1. AuBa/amorphous HfO2 stack: r2SCAN (remark: a learned potential made the glass) Φm,vac (separated metal slab) 2.32 eV, unrelaxed W_sep 2.06 J m⁻²
2. Al2TeO6 (P42/mnm): r2SCAN net magnetic moment μ 0.0 μ_B/atom
3. C (0001) [P63/mmc]/BaSnO3 (100) [Pm-3m]: r2SCAN+rVV10 (remark: this method failed a lab check: work of separation) work of separation W_sep 0.448 J m⁻²
4. LaVO4 (001) [P21/c] covered by GaSe (0001) [P-6m2]: r2SCAN+rVV10 with HSE06 band edges valence-band offset (GaSe minus LaVO4) 3.01 eV, conduction-band offset (GaSe minus LaVO4) -0.330 eV